First-principles data

r²SCAN+rVV10//rev-vdW-DF2 gives Si2H6 adsorbed on Si-terminated CoSi2(111) precovered with 3.6 CO per nm² (1.12 nm² cell) (remark: the same calculation in rev-vdW-DF2 missed its lab check on clean surfaces) an adsorption energy E_ads (negative = bound) of -0.39 eV and an E_ads − E_ads(clean surface), positive if weaker of -0.06 eV.

r²SCAN+rVV10 predicts that SF6 adsorbed on hydroxylated monoclinic ZrO2(-111), with 4.5 bridging OH per nm² (coverage 0.75 per nm², intact) (remark: not checked against measurements) has an adsorption energy (negative if bound) of -0.42 eV.

rev-vdW-DF2 gives CH4 on clean Mo(110) (undissociated, 0.89 molecules/nm²) (remark: the same calculation in r2SCAN+rVV10 missed its lab check) an adsorption energy (negative if bound) of -0.12 eV.

rev-vdW-DF2 gives HCHO on the Mo/Si-terminated (110) surface of tetragonal MoSi2 (remark: this method missed its lab check) an adsorption energy E_ads (negative = bound) of -1.94 eV and a ΔE_f (vs. CH4(g), H2O(g), H2(g)) of 0.40 eV.

RPBE-D3//r²SCAN+rVV10 gives CH4 adsorbed on Si0.5Ge0.5(100)-(2×1), with one Cl on each dimer atom (coverage 0.82 per nm², intact) (remark: not checked against measurements; one random arrangement of the alloy) an adsorption energy (negative if bound) of -0.11 eV.

ωB97M-V//r²SCAN+rVV10 gives pyridine adsorbed on α-quartz SiO2(0001) with 9.7 geminal silanols per nm² (undissociated, 0.70 molecules/nm²) (remark: the same calculation in r2SCAN+rVV10 missed its lab check) an adsorption energy (negative if bound) of -0.62 eV.

rev-vdW-DF2//r²SCAN+rVV10 gives NH3 adsorbed on hydroxylated α-Al2O3(0001), with 15.3 bridging OH per nm² (coverage 0.73 per nm², intact) (remark: not checked against measurements) an adsorption energy (negative if bound) of -0.51 eV.

RPA@PBEsol//r²SCAN+rVV10 gives NH2/(2×2)-O/Ru(0001) with a quarter monolayer of hcp-site O (undissociated, 0.99 molecules/nm²) (remark: not checked against measurements) an adsorption energy (negative if bound) of -2.83 eV.

rev-vdW-DF2 gives CO2 on Si-terminated Mo5Si3(110) (remark: this method missed its lab check) an adsorption energy E_ads (negative = bound) of -0.62 eV and a ΔE_f (vs. H2O(g), CH4(g), H2(g)) of 1.36 eV.

HSE06-D3//r²SCAN+rVV10 gives AlCl3 adsorbed on bare bixbyite Y2O3(111) (coverage 0.52 per nm², intact) (remark: not checked against measurements; counts from the monomer, though the vapour can be largely dimers; at best metastable, as a reacted form is lower in r2SCAN+rVV10) an adsorption energy (negative if bound) of -4.34 eV.

rev-vdW-DF2//r²SCAN+rVV10 gives SiCl4 adsorbate on β-phase Si3N4(0001) with 6.0 Cl and 6.0 NH per nm² (undissociated, 0.67 molecules/nm²) (remark: not checked against measurements) an adsorption energy (negative if bound) of -0.29 eV.

RPBE//rev-vdW-DF2 predicts that surface-bound SiCl3I on (210)-oriented HfSi (silicon termination, axial lengths b < c < a) (remark: the same calculation in rev-vdW-DF2 missed its lab check; an adsorbate has partly split) has an adsorption energy E_ads (negative = bound) of -0.78 eV and a reaction energy of formation from gaseous HCl, SiH4, HI and H2 of -3.39 eV.

RPBE//rev-vdW-DF2 predicts that N2H4 adsorbed on NH-precovered Ir(111) with 3.9 NH per nm² (periodic surface cell of 1.03 square nanometres) (remark: the same calculation in rev-vdW-DF2 missed its lab check on clean surfaces; the layer has a lower arrangement that the search missed; the search may have missed a lower arrangement of the layer) has an adsorption energy E_ads (negative = bound) of -0.44 eV and an E_ads − E_ads(clean surface), positive if weaker of 0.30 eV.

optB88-vdW//rev-vdW-DF2 gives CH3NH2 on Si-terminated Mo3Si(110) (remark: the same calculation in rev-vdW-DF2 missed its lab check) an adsorption energy E_ads (negative = bound) of -1.30 eV and a ΔE_f (vs. CH4(g), NH3(g), H2(g)) of -0.27 eV.

rev-vdW-DF2 gives Cu(hfac)(vtms) adsorbed on Al-terminated θ-CuAl2(001) precovered with 5.5 CH3 per nm² (1.83 nm² cell, hfac: hexafluoroacetylacetonate, vtms: vinyltrimethylsilane, SiC5H12) (remark: this method missed its lab check on clean surfaces; the surface itself rearranges; the layer rearranges into a higher form than its reference, and a lower one may exist; it may split as it lands) an adsorption energy E_ads (negative = bound) of -2.16 eV and an E_ads − E_ads(clean surface), positive if weaker of 1.19 eV.

r²SCAN+rVV10 gives NEt3 adsorbed on bare W(110) (coverage 0.88 per nm², intact) (remark: this method missed its lab check) an adsorption energy (negative if bound) of -1.39 eV.